CdPbS₂ [I4/mcm]; PBE0; calculated E_g^dir: 0.923 eV